DFT results

Formula	Case	Theory	Remark	Result	measured
substitutional Co on the Ti site at the C54-TiSi2(111)/Si(001) interface	at a coverage of 0.56 × 10¹⁴ atoms cm⁻²	DFT-r2SCAN	an idealized interface; this method failed its lab check	E_seg (bulk C54-TiSi2 → interface) -1.51 eV; n-type SBH modulation by the interfacial dopant, relative to the undoped contact 0.07 eV	-
junction between β-AlGaO3 and β-Al1.5Ga0.5O3 (substrate: β-AlGaO3(−201))	-	a dielectric-dependent hybrid with spin–orbit coupling	-	CBO (β-Al1.5Ga0.5O3 − β-AlGaO3) 0.396 eV; calculated energy gap of β-AlGaO3 6.335 eV; calculated energy gap of β-Al1.5Ga0.5O3 6.933 eV	-
Be on Si(110)	-	r2SCAN with HSE06 band edges	-	barrier height Φ_Bn 0.26 eV; barrier height Φ_Bp 0.86 eV	Be on Si: Schottky barrier for electrons = 0.75 eV (lightly doped n-type, diode saturation current), Schottky barrier for holes = 0.56 eV (p-type)
cubic lanthanum tristannide (100) deposited on orthorhombic magnesium dititanate (001)	-	r2SCAN+rVV10 with HSE06 band edges	this method failed a lab check: a barrier's change between two metals on one substrate	barrier height Φ_Bn 0.52 eV; barrier height Φ_Bp 3.93 eV	-
tetragonal lead titanate (100)/cubic gallium phosphide (110) heterostructure	-	r2SCAN+rVV10 with HSE06 band edges	-	VBO (PbTiO3 − GaP) -0.77 eV; CBO (PbTiO3 − GaP) -0.12 eV	-
hexagonal zinc oxide (11-20) deposited on tetragonal Cu2CdSnTe4 (101)	-	r2SCAN+rVV10	-	work of separation 0.78 J/m2; shortest interatomic distance across the interface 2.14 Å; interfacial dipole 0.46 eV	-
orthorhombic ruthenium diboride (110) deposited on orthorhombic Pb2OClF (001)	-	r2SCAN+rVV10 with HSE06 band edges	this method failed a lab check: a barrier's change between two metals on one substrate	barrier height Φ_Bn 0.90 eV; barrier height Φ_Bp 2.44 eV	-
magnesium diboride contact on gallium nitride (10-10)	-	r2SCAN with HSE06 band edges	this method failed its lab check	barrier height Φ_Bn 1.59 eV; barrier height Φ_Bp 1.57 eV	-